Computed values

Task: estimate the r²SCAN+D3(BJ) result for Ga5Al3Se7S (P3m1) (+1.5% shear strain between [11-20] and [0001]).
Answer: electron effective mass 0.28 m_e

Task: estimate the LDA result for monoclinic C₁₈H₈N₄O₂ (C2/m) (under 1 GPa pressure).
Answer: hole mass (harmonic mean over directions) 1.557 m_e